triclinic cadmium pyrosulfate (CdS2O7) (P1, #1)
functional: r2SCANh
formation energy per atom: -1.41 eV atom⁻¹

tetragonal FHS (P-4, #81)
functional: r2SCAN+D4
formation energy per atom: -0.68 eV atom⁻¹

tetragonal Ge2Hf3SiTa3 (P4/nmm, #129)
functional: DFT-PBE
formation energy per atom: -0.58 eV atom⁻¹

tetragonal HfTeW (P4/nmm, #129)
functional: r2SCAN+rVV10
formation energy per atom: -0.33 eV atom⁻¹

tetragonal Ni4Sb4Ti3 (I-42m, #121)
functional: DFT-PBE
formation energy per atom: -0.56 eV atom⁻¹

hexagonal LuTe2Tl (P6_3/mmc, #194)
functional: r2SCAN+rVV10
formation energy per atom: -1.16 eV atom⁻¹

orthorhombic LiRhTl2 (Cmcm, #63)
functional: DFT-r2SCAN
formation energy per atom: -0.10 eV atom⁻¹

NiWN2 (P63/mmc)
functional: DFT-r2SCAN
formation energy per atom: -0.26 eV atom⁻¹

LaPtGe (Pnma)
functional: DFT-r2SCAN
formation energy per atom: -1.14 eV atom⁻¹

monoclinic Bi2Li8O7 (Cm, #8)
functional: DFT-PBEsol
formation energy per atom: -1.68 eV atom⁻¹

Na4MoFe2As4 (P-42m)
functional: r2SCAN+rVV10
formation energy per atom: -0.42 eV atom⁻¹

tetragonal EuLi5Pb2 (P4/mmm, #123)
functional: DFT-r2SCAN
formation energy per atom: -0.45 eV atom⁻¹

Be3Al2Si5C8 (P3m1)
functional: DFT (LDA)
formation energy per atom: -0.20 eV atom⁻¹

HfZr4Sb4 (Cmcm)
functional: DFT-r2SCAN
formation energy per atom: -0.72 eV atom⁻¹

LiLaSnP2 (P21/m)
functional: DFT-r2SCAN
formation energy per atom: -0.96 eV atom⁻¹

tetragonal CsF6Hg2 (P4/mmm, #123)
functional: DFT-r2SCAN
formation energy per atom: -1.78 eV atom⁻¹